With PBEsol, we obtain for CoRh2Ru (P4/mmm) a lowest optical-branch frequency at the BZ center (negative for an imaginary mode) of 143.8 cm^-1. With PBEsol, we obtain for CuAg3 (R-3m) a lowest optical-branch frequency at the BZ center (negative for an imaginary mode) of 30.99 cm^-1.